| compound | symmetry | case | measured | functional | result |
|---|---|---|---|---|---|
| CaMg14FeSi8O32 | P-1 | - | - | r2SCAN+U | bulk modulus B 130 GPa |
| Zn16CrHf7O32 | C2/m | - | - | DFT (r2SCAN) | shear modulus of elasticity 49 GPa; modulus of elasticity in tension 126 GPa |
| Ca8O | Fm-3m | no spin | - | DFT (r2SCAN) | ρ 1.76 g/cm³; E_coh per atom 2.75 eV per atom; electronic DOS g(EF) 0.90 per eV per atom |
| La3AgN | Cmcm | neutral N monovacancy | - | DFT (r2SCAN) | ΔM_tot per vacancy 0.36 Bohr magnetons |
| Mn2Co3Si | Cmmm | (010) slab | - | RPBE | DFT-RPBE adsorption energy E_ads of O -0.51 eV |
| BaSr3Hf4O12 | Pm | - | - | hybrid DFT (HSE06) | calculated bandgap energy 5.64 eV |
| Ag24Mg7CdF48 | P-1 | - | - | DFT (r2SCAN) | atomic volume 13.4 Å³ per atom |
| CdZn3Se4 | I-42m | (001) surface | - | r2SCAN+rVV10 | E_surf 0.66 J/m^2 |
| liberite (Li2BeSiO4) | - | - | - | a calculation of effective masses (r2SCAN on HSE06's structure, without spin-orbit coupling) | splitting between the spin-up and spin-down conduction band minima 0.00 eV; energy separation to the next conduction band at the CBM 2.68 eV; smallest energy separation to the next band among states near the valence band maximum 0.00 eV; hole effective mass in the lightest direction 1.92 m_e; maximum eigenvalue of the hole effective-mass tensor 7.62 m_e; magnitude of the exchange splitting of the valence band edge 0.00 eV |
| RbSr2BiO5 | Pnma | - | - | DFT (r2SCAN) | atomic volume 17.7 Å³ per atom |
| Sr6Cd2O | P21/c | - | - | r2SCAN+rVV10 | ΔEf -0.77 eV per atom |
| Hf2NbC3 | P-3m1 | (01-14) slab | - | DFT (r2SCAN) | E_surf 1.70 J/m^2 |
| hexagonal ZnTe | P63mc | - | ZnTe (zincblende (B3), F-43m): formation enthalpy = -120 kJ/mol, or -0.624 eV/atom (298 K) | DFT (r2SCAN) | ΔEf -0.56 eV per atom |
| MgO | - | - | - | r2SCAN+rVV10 | electron effective mass m* 0.38 m_e |
| K3NaSn3Se8 | P4/nbm | - | K3NaSn3Se8 (tetragonal): density = 4.155 g/cm³ (X-ray density) | r2SCAN+rVV10 | ρ 4.17 g/cm³; ΔE vs. competing phases -1 meV atom⁻¹; E_coh per atom 3.32 eV per atom |
| CoIn3Al8Sb12 | P1 | (101) surface | - | r2SCAN+rVV10 | E_surf 0.70 J/m^2 |